DFT results

formula  case  method  Bader partial charge on the reacting Ru atom in the transition-state structure [e]  Bader partial charge on the reacting C atom in the transition-state structure [e]  Bader partial charge on the reacting H atom in the transition-state structure [e]
bare Ru(0001) surface  reaction Hf(MeCp)2Me2 → C14H19Hf* + H* (by C-H scission; Hf(MeCp)2Me2 = dimethylbis(methylcyclopentadienyl)hafnium) at a full inhibitor layer of aniline (bound by aniline → C6H6N* + ½ H2; 1.9 per nm²), less one molecule per cell,, surface cell area 1.57 nm²  r2SCAN+rVV10  0.07  -0.34  -0.04